RbNaMnCl4 (space group P21/m); r²SCAN+U+rVV10; maximum spin moment within an atomic sphere: 4.29 μ_B
V2MoCr8 (space group C2/m); r2SCAN; maximum spin moment within an atomic sphere: 2.37 μ_B